Q: What does PBEsol give for ordered InAs₀.₇₅Sb₀.₂₅ in I-42m, No. 121?
A: The volume is 29.8 Å³/atom.

Task: estimate the PBEsol result for WTa₃ intermetallic in P4/mmm, No. 123 (on the lattice of WMo3).
Answer: resistivity from phonons at 300 K (in the basal plane) 6.714 μΩ cm, resistivity from phonons at 300 K (along c) 6.840 μΩ cm, electron-phonon coupling constant λ 0.554 and electrons' mean free path at 300 K 7.925 nm